Calculated properties

crystal & system & theory & remark & shortest distance from the molecule's Hf to an inhibitor's S [Å] & shortest distance from the molecule's N to the surface's W [Å] & height of the precursor's Hf above the undisturbed layer's top heavy atom [Å] & net Bader charge of the adsorbed molecule [e] \\
\hline
bare W(110) & tetrakis(dimethylamido)hafnium adsorbed on a full inhibitor layer of butanethiol (bound by BuSH → C4H9* + S* + ½ H2; 2.7 per nm²), less one molecule per cell,, 1.48 nm² cell & r2SCAN+rVV10 & the inhibitors move aside, over an unknown barrier & 2.81 & 2.29 & -0.8 & -0.04 \\